{"formula": "MgCdSSe", "sg": "P3m1", "case": "neutral hydrogen in an interstitial position (Hᵢ), 48-atom supercell, referenced to the pure elements", "xc": "DFT-PBEsol", "energy of formation [eV]": 1.8}
{"formula": "Rh2CuAl3", "sg": "P4/mmm", "case": "(101) surface, 11.2 Å film", "xc": "hybrid DFT (HSE06)", "work function Φ [eV]": 4.0}
{"formula": "weberite (Na₂MgAlF₇)", "case": "neutral vacancy on the fluorine sublattice (V_{F}) (next to 1 Al and 1 Mg), cell size N_atoms = 44", "xc": "hybrid DFT (HSE06)", "average nearest-neighbor outward relaxation at the defect site [Å]": -0.060, "maximum host-atom displacement Δr_max [Å]": 0.174}
{"formula": "(1 1 0) TiNbPdZn surface", "sg": "P4mm", "case": "5.9 Å thick layer", "xc": "PET-OMAD-S (machine-learned potential)", "surface energy σ [J m⁻²]": 1.8}